Simulation summary

[SCAN] CuKN2W (P-4m2): calculated band gap = 0.00 eV